crystal & symmetry & theory & enthalpy of formation [eV/atom] \\
\hline
FrKN4 & I41/amd & DFT-r2SCAN & -0.17 \\
Ba3Pd2ScO9 & P-3m1 & DFT-r2SCAN & -2.10 \\
Sr4Pd3Zn & Pmm2 & DFT-r2SCAN & -0.53 \\
TiV4Cr & P21/m & DFT-r2SCAN & 0.04 \\
CaGdCuSeS2 & Cmcm & DFT-r2SCAN & -1.81 \\
Mg6ZnVO8 & P4/mmm & r2SCAN+U & -2.74 \\
BaAuGe2 & Cmcm & DFT-r2SCAN & -0.56 \\
Cu2Au2Sn & P4/mbm & DFT-r2SCAN & 0.01 \\